DFT results

With N12-SX, we obtain for ordered In0.25Ga0.75P0.5Sb0.5 in P-4m2 a calculated largest Eg near the Fermi energy of 0.881 eV and a calculated E_LUMO − E_HOMO of 0.881 eV.
With r2SCAN, we obtain for a substitutional Cd impurity at the Au site in HfAuIn in F-43m (1 in every 16 substituted) a calculated largest Eg near the Fermi energy of 0.441 eV and a calculated E_LUMO − E_HOMO of 0.000 eV.
Calculations on neutral interstitial Xe in ordered Mg0.5Cd0.5Se0.5Te0.5 in Cc (32-atom supercell) with DD-RSH-CAM yield a calculated largest Eg near the Fermi energy of 2.236 eV and a calculated E_LUMO − E_HOMO of 2.236 eV.
With r²SCAN+SOC, we obtain for Se substituting for Te (site 5 of 6) in Mg2Cd5STe6 in Cm (1 in 12) a calculated largest Eg near the Fermi energy of 1.162 eV and a calculated E_LUMO − E_HOMO of 1.162 eV.
With HSE06, we obtain for the neutral As vacancy (site 2 of 2) in Ga3NAs2 in C2221 (24-atom supercell) a calculated largest Eg near the Fermi energy of 0.255 eV and a calculated E_LUMO − E_HOMO of 0.000 eV.
With r2SCAN, we obtain for the neutral Cd vacancy (site 3 of 7) in ordered Mg0.125Cd0.875S0.5Se0.5 in P1 (32-atom supercell) a calculated largest Eg near the Fermi energy of 1.672 eV and a calculated E_LUMO − E_HOMO of 0.000 eV.
Calculations on LiBiZr2O6 in R3 with PBEsol yield a calculated largest Eg near the Fermi energy of 3.127 eV and a calculated E_LUMO − E_HOMO of 3.127 eV.
With Hartree-Fock, we obtain for Rb2CuBr3 in Pnma a calculated largest Eg near the Fermi energy of 10.99 eV and a calculated E_LUMO − E_HOMO of 10.99 eV.